Formula  Case  Functional  Remark  Apparent activation energy relative to the separated reactants [eV]  Surface reaction barrier starting from the adsorbed state [eV]  Transition-state destabilization by the inhibitor (positive if raised), inhibited minus uninhibited surface at their respective best sites [eV]
amorphous SiO2 with 4.1 OH per nm²  reaction O-H* + Ru(tmm)(CO)3 → O-Ru(CO)3(tmm·H)* (Ru(tmm)(CO)3 = tricarbonyl(trimethylenemethane)ruthenium) at a full inhibitor layer of CF3COOH (bound by CF3COOH + OH* → C2O2F3* + H2O; 3.4 per nm²), 1.45 nm² cell  ωB97M-V//r²SCAN+rVV10  not checked against measurements; a higher saddle may lie on the way; from a constrained structure, not a true saddle; one patch of a glass that a learned potential made; the slab has a lower form  1.10  1.73  0.97